Simulation summary

Formula	System	Theory	Remark	Result
freestanding HfO2 membrane with (100) faces and 6 cation layers, derived from the polar oIII polymorph (Pca2_1)	polar axis along c, 2 HF adsorbed on each surface per 25 Å² cell	r2SCAN+rVV10	the same calculation in HSE06 missed its lab check; sensitive to the arrangement of H; the k-mesh can miss a band edge	ionisation energy (from the bulk band edge, mean of both faces) 7.59 eV
freestanding ZrO2 membrane with (110) faces and 8 cation layers, derived from the polar oIII polymorph (Pca2_1)	polar axis ∥ c, surface O-to-F exchange (2 F per O) at a coverage of 3 exchanged O per 37 Å² on each face	one-shot HSE06 on r2SCAN+rVV10 orbitals and geometries	not checked against measurements; it may have no barrier to the lower form; only metastable; the k-mesh can miss a band edge	ionisation energy (face with the higher vacuum level) 10.49 eV; ionisation energy (face with the lower vacuum level) 10.37 eV; electron affinity (face with the higher vacuum level) 4.75 eV; electron affinity (face with the lower vacuum level) 4.63 eV; calculated band gap (counting any surface states) 5.74 eV
freestanding Hf0.5Zr0.5O2 membrane with (001) faces and 3 cation layers, derived from the polar oIII polymorph (Pca2_1)	polar c axis, layer-by-layer Hf/Zr ordering, coverage of 2 H2O on each face with 1 H⁺ relocated from the positive to the negative face, both per 26 Å²	one-shot HSE06 on r2SCAN+rVV10 orbitals and geometries	this method missed its lab check; sensitive to the arrangement of H; the k-mesh can miss a band edge	ionisation energy (from the bulk band edge, polarization's positive face) 6.90 eV; ionisation energy (from the bulk band edge, polarization's negative face) 6.44 eV